Simulation summary

formula & symmetry & method & result \\
\hline
Co₂YB₂ & I4/mmm & r²SCAN & calculated density 6.45 g/cm³; atomisation energy per atom 5.72 eV/atom; DOS(EF) 0.30 per eV per atom \\
Li₂GeS₂ & P2₁/m & r²SCAN & mean atomic volume 20.0 Å^3/atom \\
Tl₂Te & P6₃/mmc & r2SCAN+rVV10 & magnetic moment per atom 0.00 Bohr magnetons per atom \\
Rh₂Ca₃O₆ & C2/m & HSE & computed E_gap 3.31 eV \\